DFT results

When the (11-20) HfTaCN surface [R-3m] (7.9 Å thick layer) is calculated with r2SCAN, the density of electronic states g(E) within roughly 0.2 eV on either side of the Fermi level is 0.505 states/eV per atom. We ran PBEsol on Au incorporated on the Ir sublattice in Hf5Ir3 [P6_3/mcm] (x_Au = 8.33%) and found that its density of electronic states g(E) within roughly 0.4 eV on either side of the Fermi level is 0.851 states/eV per atom. When KNa3H4S4 [P1] is calculated with PBEsol, the threshold energy for strong absorption (10 per micrometer) is 5.051 eV, the reflectance at 589 nm is 7.749 %, the refractive index at 589 nm is 1.772, the k at 589 nm is 0.000, the refractive index at 193 nm is 2.018 and the k at 193 nm is 0.901. We ran HSE06 on a neutral Ru vacancy in KRuO3 [R-3] (70-atom cell) (remark: doubtful: the cells may differ in a second way, such as a distortion that only some of them made, so their differences needn't come from the stated change) and found that its density of electronic states g(E) within roughly 0.4 eV on either side of the Fermi level is 0.177 states/eV per atom.